compound	case	theory	effective coordination number of Mg	average bond distance of Mg to its bonded neighbors [Å]	effective coordination number of Hf	average bond distance of Hf to its bonded neighbors [Å]	effective coordination number of Zr	average bond distance of Zr to its bonded neighbors [Å]
antipolar orthorhombic (Pbca) Hf0.5Zr0.5O2 with Mg on 3.12% of the cation sites and compensating vacancies on 1.56% of the O sites	clamped to the polar phase's (001) plane at +3% biaxial strain, in its own lowest orientation, one quasi-random Zr16Hf15MgO63 cell	r²SCAN+rVV10	5.7	2.162	6.7	2.146	6.7	2.166